Simulation summary

compound  space group  case  theory  result
YCoGe  P63/mmc  on the lattice of UCoGe  PBEsol+SOC  near-Fermi-level density of states (DOS, window half-width ≈ 0.2 eV) 0.629 states/eV per atom; maximum spin magnetic moment on a single atom 0.000 μ_B
LaZnAl2Ge  I4mm  -  DFT-HSE06  near-Fermi-level density of states (DOS, window half-width ≈ 0.2 eV) 0.409 states/eV per atom
Pt4Ni4Ga  I4/mmm  -  DFT-HSE06  near-Fermi-level density of states (DOS, window half-width ≈ 0.2 eV) 0.378 states/eV per atom; DOS spin polarization near E_F -44.75 %; maximum spin magnetic moment on a single atom 1.003 μ_B
Ti2CoNiSi2  R3m  -  DFT-r2SCAN  near-Fermi-level density of states (DOS, window half-width ≈ 0.2 eV) 0.606 states/eV per atom